Calculated properties

Pd<sub>2</sub>AuGa (Fmmm, no. 69) | r2SCAN meta-GGA | field gradient Vzz (Ga) 2.00 ×10²¹ V/m² | field gradient's asymmetry (Ga) 0.55 | quadrupole coupling size (Ga) 8.29 MHz | highest NQR line (Ga) 4.35 MHz
K<sub>3</sub>Tl<sub>2</sub>PaSe<sub>6</sub> (C2/m, no. 12) | r²SCAN+rVV10 | field gradient Vzz (Tl) -1.31 ×10²¹ V/m² | field gradient's asymmetry (Tl) 0.34
MnSiON (Pca2<sub>1</sub>, no. 29) | r2SCAN meta-GGA | field gradient Vzz (O) 7.57 ×10²¹ V/m² | field gradient's asymmetry (O) 0.89 | quadrupole coupling size (O) 4.69 MHz | highest NQR line (O) 1.26 MHz | field gradient Vzz (N) -2.50 ×10²¹ V/m² | field gradient's asymmetry (N) 0.42
V6MoFe (Cmmm) | r2SCAN meta-GGA | field gradient Vzz (Mo) -4.11 ×10²¹ V/m² | field gradient's asymmetry (Mo) 0.98 | quadrupole coupling size (Mo) 2.19 MHz | highest NQR line (Mo) 0.580 MHz | field gradient Vzz (Fe) -0.47 ×10²¹ V/m² | field gradient's asymmetry (Fe) 0.47
ordered SnTe<sub>0.25</sub>S<sub>0.75</sub> (Pm, no. 6) | r²SCAN+rVV10 | field gradient Vzz (Te) 12.7 ×10²¹ V/m² | field gradient's asymmetry (Te) 0.70
ScTiPt2Cu2Al2 (P-4m2) | r2SCAN meta-GGA | field gradient Vzz (Sc) -0.45 ×10²¹ V/m² | field gradient's asymmetry (Sc) 0.00 | quadrupole coupling size (Sc) 2.39 MHz | highest NQR line (Sc) 0.511 MHz | field gradient Vzz (Ti) 0.47 ×10²¹ V/m² | field gradient's asymmetry (Ti) 0.00
3R-NbS2 (R3m) | r²SCAN+rVV10 | field gradient Vzz (Nb) -7.92 ×10²¹ V/m² | field gradient's asymmetry (Nb) 0.09 | quadrupole coupling size (Nb) 61.3 MHz | highest NQR line (Nb) 10.2 MHz
SrCa<sub>2</sub>Ti<sub>2</sub>O<sub>7</sub> (P4<sub>2</sub>/mnm, no. 136) | r2SCAN meta-GGA | field gradient Vzz (Sr) -4.11 ×10²¹ V/m² | field gradient's asymmetry (Sr) 0.60 | quadrupole coupling size (Sr) 30.3 MHz | highest NQR line (Sr) 4.91 MHz | field gradient Vzz (Ca) -2.16 ×10²¹ V/m² | field gradient's asymmetry (Ca) 0.82